When oxygen-site nitrogen in brownmillerite-type Ca2Al2O5 (8c site (0.14, 0.06, 0.48)) is calculated with r²SCAN with HSE06 band edges (remark: further charges may be stable), the unpaired-electron count n_unp at a net charge of +2 is 1, the unpaired-electron count n_unp at a net charge of 0 is 1 and the unpaired-electron count n_unp at a net charge of -1 is 0.00.

When the (110) surface of Rb2NaMoF6 in Fm-3m (ending in 2 F over Rb2NaMoF2) is calculated with r²SCAN+U, the surface energy σ is 0.49 J m-2.

We ran r2SCAN on the (10-10) surface of PrAuIn in P-62m (ending in Pr over Au) and found that its surface energy σ is 1.17 J m-2.

When the (001) surface plane of intermetallic FePt2Zn in P4/mmm (top layer a half layer of Zn, then Pt) is calculated with r2SCAN, the surface energy σ is 1.80 J m-2.

When the (110) surface of L12 FeNi3 in Pm-3m (ending in half a plane of Ni over FeNi) is calculated with r2SCAN, the electron work function is 4.32 eV.

When the (110) surface plane of intermetallic K2CdPb in Cmcm (top layer K, then Pb) is calculated with r2SCAN, the K surface-atom displacement along the outward normal, referenced to the slab center is -0.32 Å.

When the (100) surface plane of FeSnF4 (iron tin fluoride) in P-1 (top layer a half layer of Fe, then F) is calculated with r²SCAN+U, the filled surface-state level above Ev is 0.20 eV and the direction-averaged surface stress (tensile positive) is -1.2 N/m.

When a tantalum vacancy in anosovite-type Ta3N5 (4c site at fractional coordinates (0, 0.2, 0.25), chemical potentials from the compound's predicted decomposition products) is calculated with r²SCAN with HSE06 band edges, the energy of formation for net charge +1 with the electron chemical potential at the VBM is 4.92 eV, the energy of formation for net charge 0 with the electron chemical potential at the VBM is 6.30 eV, the energy of formation for net charge -1 with the electron chemical potential at the VBM is 8.43 eV, the energy of formation for net charge -2 with the electron chemical potential at the VBM is 10.20 eV, the energy of formation for net charge -3 with the electron chemical potential at the VBM is 11.37 eV and the energy of formation for net charge -5 with the electron chemical potential at the VBM is 14.20 eV.

We ran HSE06 on an oxygen vacancy in A-La2O3 (crystallographic site 2d, x/a = 1/3, y/b = 2/3, z/c = 0.65) (remark: further charges may be stable) and found that its full width at half maximum of the emission band at room temperature for hole capture at charge +1 is 0.62 eV.

We ran r²SCAN+rVV10 on the (11-1) surface plane of Rb2GeS3 in C2/m (top layer Rb, then S) and found that its direction-averaged surface stress (tensile positive) is 0.0 N/m.

When calcium-site praseodymium in CaMgSi2O6 diopside (defect formation energy minimized over growth conditions) is calculated with r²SCAN with HSE06 band edges, the energy of formation for net charge +1 with the electron chemical potential at the VBM is -4.00 eV.

When Mg on In's site in AgInW2O8 in P2/c is calculated with r²SCAN with HSE06 band edges (remark: further charges may be stable), the FWHM at room temperature of the luminescence from electron capture by a centre of charge 0 is 0.50 eV.

We ran HSE06 on interstitial H in MgCd3Te4 in Amm2 and found that its (1+/1-) level relative to the valence band maximum is 1.12 eV and its (1+/1-) level's depth below the conduction band minimum is 0.80 eV.

When O vacancy in corundum-type Mg4Ta2O9 in P-3c1 (site 6f at 0.29 0 0.25) is calculated with DD-RSH-CAM (remark: further charges may be stable), the full width at half maximum of the emission band at room temperature for hole capture at charge +1 is 0.79 eV.

When zinc-site manganese in ZnBeTe2 (zinc beryllium telluride) in Pmn2_1 is calculated with r²SCAN+rVV10 with HSE06 band edges, the (0/1-) level relative to the valence band maximum is 2.52 eV and the (0/1-) level's depth below the conduction band minimum is 0.10 eV.

We ran r²SCAN with HSE06 band edges on aluminum-site silicon in cubic AlN in F-43m (defect formation energy minimized over growth conditions) and found that its energy of formation for net charge +1 with the electron chemical potential at the VBM is -3.25 eV and its energy of formation for net charge 0 with the electron chemical potential at the VBM is 1.22 eV.

When sulfur-site chlorine in Sr2P2S6 in P2_1/c (4e (0.36, 0.5, 0.26)) is calculated with r²SCAN with HSE06 band edges (remark: further charges may be stable), the full width at half maximum of the emission band at room temperature for hole capture at charge -1 is 0.53 eV.

We ran HSE06 on the (001) surface plane of Ca2RuO4 (calcium ruthenium oxide) in Pbca (top layer O, then Ca, from the bulk band edges) and found that its ionisation energy is 3.66 eV.

We ran r²SCAN+rVV10 on ordered MnTe0.5Se1.5 in Pm and found that its magnetic moment at the Te site is -0.26 Bohr magnetons.

We ran HSE06 on the (001) surface plane of BiTe2 (bismuth telluride) in C2/m (top layer Te, then Bi, from the bulk band edges) and found that its conduction band minimum below the vacuum level is 4.07 eV.

When V vacancy in tetragonal scheelite BiVO4 in I41/a (in the growth that favours it most) is calculated with r²SCAN with HSE06 band edges, the energy of formation for net charge +1 with the electron chemical potential at the VBM is 3.93 eV, the energy of formation for net charge 0 with the electron chemical potential at the VBM is 5.26 eV, the energy of formation for net charge -1 with the electron chemical potential at the VBM is 6.52 eV, the energy of formation for net charge -2 with the electron chemical potential at the VBM is 8.33 eV, the energy of formation for net charge -3 with the electron chemical potential at the VBM is 9.97 eV and the energy of formation for net charge -5 with the electron chemical potential at the VBM is 12.42 eV.

We ran r2SCAN on a neutral oxygen vacancy in Sc2O2S in P6_3/mmc (O-rich chemical potentials) and found that its formation energy is 6.24 eV.

We ran r²SCAN+rVV10 on C6H14Cl2Na2O9S2 in C2/c and found that its layer thickness d (between outermost atomic centres) is 12.16 Å, its basal spacing of the crystal is 13.43 Å and its minimum interlayer atom–atom distance is 2.97 Å.

When the (010) surface plane of enargite-type Cu3SbS4 (top layer Cu2S2, then S) is calculated with r2SCAN, the electron work function is 4.94 eV.